Computed values

## Co7Ge6Hf4 in Im-3m, Hf-site Zr, substitution level 1/8
r2SCAN+SOC results
ΔE_sub: -0.1 eV